{"formula": "α-Al2O3", "sg": "R-3c, rhombohedral", "case": "Hf at the Al position paired with the H interstitial, C1-symmetric defect with net charge -2", "xc": "PBEsol at r²SCAN's lattice", "bond length r(H–Al) in the defect centre [angstrom]": 1.656}